DFT results

wurtzite CdSe in P63mc; r2SCAN meta-GGA; bulk modulus: 52 GPa; vs measured: bulk modulus 53 GPa
Sr₂Pd₆Ga in C2/m; r2SCAN meta-GGA; density: 8.519 g/cm³; mean distance to the nearest neighbour: 2.634 Å; lattice constant a: 9.975 Å; lattice constant b: 5.788 Å; lattice constant c: 6.180 Å; β of the conventional cell: 105.1 °
Co₅Ni₄ in I4/mmm, palladium replacing cobalt (Pd_{Co}) (next to 8 Co and 4 Ni), 1 out of 15; DFT (PBEsol); lattice constant a: 7.386 Å; lattice constant c: 3.485 Å; mean distance from the doped site to its 12 nearest neighbours: 2.507 Å; change in volume per atom: 1.777 %
Hf₂InN in R3̄m, sulfur replacing nitrogen (S_{N}), 1 out of 7; WC (remark: doubtful: it includes the strain energy of another functional's geometry); substitution energy: 2.23 eV
(110) CoPtCu₂ surface in P4mm, t_film = 7.5 Å; r2SCAN meta-GGA; net moment: 0.56 μB/atom
Ti2PtSi2 in P4/mbm, neutral B interstitial, 30-atom cell, from the pure elements; OFR2 (remark: doubtful: it includes the strain energy of another functional's geometry); defect formation energy: 0.83 eV
(100) NaLiZnO₂ surface in C2/m, t_film = 10.5 Å; DFT-LDA; theoretical smallest direct gap: 1.852 eV
K₂Na₂ThO₄ in C2/m, calcium replacing potassium (Ca_{K}), 1 out of 6; DFT (PBEsol); theoretical widest gap near the Fermi level: 1.399 eV; theoretical gap between filled and empty levels: 0.000 eV